| crystal | symmetry | theory | result | experimental value |
|---|---|---|---|---|
| Ba<sub>4</sub>TiSi<sub>3</sub>O<sub>12</sub> | P1 | HSE06 | enthalpy of formation -3.10 eV atom⁻¹ | - |
| inverse trirutile Mn<sub>2</sub>TeO<sub>6</sub> | P4<sub>2</sub>/mnm | r2SCAN+U | calculated lowest direct bandgap 1.10 eV | - |
| rubidium lithium indium fluoride (Rb<sub>2</sub>LiInF<sub>6</sub>) | Fm-3m | HSE06 | enthalpy of formation -2.86 eV atom⁻¹ | - |
| sodium manganese(III) oxide | Pnma | r2SCAN+U+rVV10 | calculated density 4.21 g/cm³; energy above the lowest-energy combination of other phases 52 meV/atom | NaMnO2 (β, Pmmn): density = 4.2 g/cm³ |